DFT results

NaLiCO3 (C2/m) by PBE+D4 (remark: doubtful: the cell and its end members may not have kept one structure) -> energy relative to the composition-weighted average of Na2CO3 and Li2CO3 in their C2/m forms 54.87 meV per atom
Na3LiC2O6 (Cm) by PBE (remark: doubtful: the cell and its end members may not have kept one structure) -> energy relative to the composition-weighted average of Na2CO3 and Li2CO3 in their C2/m forms 19.92 meV per atom